Calculated properties

kalicinite (KHCO$_3$) / r2SCAN+rVV10 / magnetic moment: 0.0 μ_B/atom
ε-NTa [P$\bar{6}$2m, hexagonal], dilute As impurity / r2SCAN meta-GGA / heat of solution of arsenic on the nitrogen sublattice: 4.02 eV / heat of solution of arsenic on the nitrogen sublattice at the solubility limit: 4.91 eV / volume change per As atom substituting for N: 15.0 Å³
rhombohedral AsSiTe$_3$ [R$\bar{3}$, rhombohedral] / r2SCAN+rVV10 / formation energy: -0.1 eV per atom
MgMo2O7 [P21/c], Mo on Mg's site / r2SCAN, against HSE06's band edges / donor ionization energy: 0.92 eV / energy of the defect's acceptor level (E$_{VBM}$ = 0): 4.77 eV / ionization energy of the deepest defect level, measured from the nearer band edge: 2.40 eV